Calculated properties

crystal	case	functional	closest beryllium–carbon distance, charge state -1 [Å]	displacement of Be from the lattice site in charge state -1 [Å]
beta-SiC	Be-on-Si substitution (Be$_{Si}$)	r2SCAN	1.84	0.13